- Ni8N (space group Fm-3m): optB86b-vdW net magnetic moment μ 0.3 μB per atom
- hexagonal Ni6GeSi2 (space group P-62m): DFT (PBEsol) resistivity ρ at 300 K 14 micro-ohm cm
- monoclinic CaGaAlSe2S2 (space group P2_1), +0.8% biaxial strain in the (010) plane: hybrid DFT (HSE06) computed E_g^dir 2.410 eV
- orthorhombic ordered In0.25Al0.75Sb (space group Pmm2): hybrid DFT (HSE06) (remark: without LO-TO splitting) top zone-centre optical mode 333 1/cm
- cubic CsK2Sb, -1% biaxial strain in the (001) plane: AM05 atomic volume 40 Å3/atom
- trigonal CaLaPd2Sb2 (space group P-3m1), on the lattice of BaLaPd2Sb2: PET-OMat-S (machine-learned potential) minimum optical phonon frequency ω_min at the Γ point (imaginary modes negative) 39.88 1/cm
- tetragonal BaS3 (space group P-42_1m), +0.5% biaxial strain in the (001) plane: MACE-MPA-0+D3(BJ) (machine-learned potential) E_strained − E_unstrained 0.306 meV atom⁻¹, avg. in-plane stress (+ = tension) 0.390 GPa
- tetragonal Ta2NbRu (space group P4/mmm), -2.25% biaxial strain in the (100) plane: rev-vdW-DF2 atomic volume 16 Å3/atom
- tetragonal MoSbBi (space group I4/mmm), +1.5% biaxial strain in the (001) plane: r2SCAN+D3(BJ) length of lattice vector a 3.279 angstrom, c-axis lattice parameter 28.28 angstrom, crystallographic density D_x 9.320 g/cm3, average nearest-neighbor distance ⟨d_NN⟩ 2.871 angstrom, minimum first-shell distance around Mo 2.668 angstrom, maximum distance from Mo to its first-shell neighbors 3.279 angstrom
- trigonal RbNaPtC2 (space group P3m1): PET-MAD-S 1.6 (machine-learned potential) atomic volume 23 Å3/atom
- Bi2O2Se (space group I4/mmm), +1% uniaxial strain along [001]: DFT (PBEsol) E_strained − E_unstrained 0.504 meV atom⁻¹, σ (uniaxial, tension positive) 1.059 GPa
- rhombohedral ordered GeSe0.5Te0.5 (space group R3m), -1.5% uniaxial strain along [1-100]: r2SCAN+rVV10 minimum optical phonon frequency ω_min at the Γ point (imaginary modes negative) 51.92 1/cm